Simulation summary

| Crystal | Space group | Functional | Result |
|---|---|---|---|
| NbBiLi2O6 | R-3 | r2SCAN | bulk modulus K 136 GPa |
| ZnMg2SSe2 | I-4m2 | MACE-MPA-0 (machine-learned potential) | average volume per atom 24.7 Å3/atom |
| NaK3Te2O8 | P-3m1 | optB88-vdW | average volume per atom 17.4 Å3/atom |
| InGaPBi | Cm | SevenNet-l3i5 (machine-learned potential) | average volume per atom 29.5 Å3/atom |